Simulation summary

Task: estimate the DFT (r2SCAN) result for Al at the fcc Cu Σ17(410)[001] symmetric tilt grain boundary (substitutional at a Cu site 2.7 Å from the GB plane, one solute per 0.79 nm²) (remark: this method missed its lab check).
Answer: ΔE_seg (bulk Cu substitutional reference, negative = exothermic segregation) 0.01 eV